1. tetragonal TiAlN2 (I41/amd, no. 141), Ar bound to the Al vacancy: PBEsol on rescaled r2SCAN geometries (remark: not checked against measurements; the small cell strains the interstitial, raising its energy; the lone vacancy reconstructs, with one Ti atom moved from its own site to a site of Al) base-10 logarithm of the number of vacancies per host atom needed to bind half of the argon atoms at 100 °C -67.3, base-10 logarithm of the number of vacancies per host atom needed to bind half of the argon atoms at 400 °C -37.3, base-10 logarithm of the number of vacancies per host atom needed to bind half of the argon atoms at 800 °C -23.3
2. IrAl (Pm-3m), Ar trapped at a vacancy of Ir: r²SCAN (remark: not checked against measurements; the real crystal is probably full of vacancies, unlike this ideal one; the small cell strains the interstitial, raising its energy) base-10 logarithm of the number of vacancies per host atom needed to bind half of the argon atoms at 100 °C -93.9, base-10 logarithm of the number of vacancies per host atom needed to bind half of the argon atoms at 400 °C -52.0, base-10 logarithm of the number of vacancies per host atom needed to bind half of the argon atoms at 800 °C -32.5